[r²SCAN+rVV10] non-crystalline Si0.82P0.13Al0.05O2.04 (remark: a learned potential made the glass): density = 2.274 g/cm3, Young modulus = 62.800 GPa, average cation coordination = 4.005, mean bond length = 1.616 Å, formation energy E_f = -2.872 eV per atom
[a learned potential] non-crystalline Si0.82Mg0.18O1.82: density = 2.264 g/cm3, number density = 68.034 atoms/nm³, mean coordination of the cations = 4.079
[r²SCAN+rVV10] amorphous Ge22Sb13S44Se21 (remark: a learned potential made the glass): density = 3.569 g/cm3, Young modulus = 16.922 GPa, mean coordination = 2.570, mean bond length = 2.353 Å, formation energy E_f = -0.241 eV per atom
[r²SCAN+rVV10] non-crystalline Ga0.18As0.29S0.53 (remark: a learned potential made the glass): density = 3.45 g/cm3